Cd1 K1 Mg3 P3 (Pmm2) / GGA-PBEsol / softest optical mode frequency at q = 0 (negative if unstable) 40.25 cm⁻¹ / mean electronic dielectric constant ε∞ 7.749 / static refractive index n(0) averaged over directions 2.784
Au1 Mg1 P1 (P6_3/mmc) / MACE-MPA-0 (machine-learned potential) / softest optical mode frequency at q = 0 (negative if unstable) -60.41 cm⁻¹